crystal  symmetry  system  method  result
YSc2N3  P-3m1  (10-10) surface, 5.7 Å film  DFT-PBE  mean nearest-neighbour distance 2.034 Å; slab thickness between the outermost nuclei 4.184 Å; minimum atomic pair distance r_min 1.991 Å
PtSnS2Se2  P2/m, #10  freestanding sheet, thickness 1 layer  HSE06@PBE  electron affinity 4.5 eV